Calculated properties

When Ti8O13 (P-1) is calculated with r²SCAN, the theoretical density is 4.28 g/cc, the E_compound − E_competing phases is 72 meV atom⁻¹, the E_coh is 6.69 eV atom⁻¹ and the total DOS at the Fermi energy is 0.18 per eV per atom. When a (11-20)-oriented surface of ordered Mg0.5Hg0.5Te (R3m) is calculated with r²SCAN, the surface energy is 0.3 J/m2. When Zn2SnGeP4 (I-4) is calculated with r2SCAN+rVV10, the r2SCAN phonon thermal conductivity in the a direction at 300 K from Boltzmann transport theory is 34.67 W/m·K, the b-axis lattice thermal conductivity at 300 K from the Boltzmann transport equation with r2SCAN is 34.67 W/m·K, the κph ∥ c (300 K, BTE, r2SCAN) is 33.72 W/m·K, the κ-weighted median phonon MFP (r2SCAN, BTE, 300 K) is 448.8 nm, the lattice contribution to the thermal conductivity at 300 K (directional average, single isotope per element, r2SCAN + BTE) is 38.02 W/m·K and the Γ_4ph/Γ_total of heat-carrying phonons at 300 K (r2SCAN, BTE) is 10.0 %. We ran phonons alone in r2SCAN, at 300 K on La2Pd4Cu3 (Cmce) and found that its conduction-electron mean free path at 300 K calculated with r2SCAN plus any correction for spin-orbit interaction is 6.4 nm and its electron-phonon resistivity ρe-ph at T = 300 K is 38.89 μΩ-cm. When YRhGa3Ge (Cmcm) is calculated with r²SCAN, the mean atomic volume is 18 Å^3/atom. We ran r2SCAN+rVV10 on Bi3Se2S2 (C2/m) and found that its mean atomic volume is 29 Å^3/atom. We ran r²SCAN on a (041)-oriented surface of La2Cu2Sn (Cmmm) and found that its WF is 2.8 eV. When BaMg3Zn2 (P6/mmm) is calculated with r²SCAN, the incompressibility is 35 GPa. We ran r²SCAN on a (112)-oriented surface of FeSn2 (I4/mcm) and found that its WF is 4.2 eV. When MnCo3Ga2 (Cmmm) is calculated with r²SCAN, the ΔHf is -0.2 eV atom⁻¹. We ran HSE06 on wurtsalt ZnZrN2 and found that its largest principal value of the lattice thermal conductivity tensor at 300 K (HSE06) is 9.47 W/m·K. When Ag2MgGeTe4 (I-4) is calculated with r2SCAN with the gap of HSE06, with independent particles, the largest principal refractive index in the long-wavelength limit is 3.01 and the oscillator energy in the single-oscillator model of refractive index dispersion is 2.8 eV.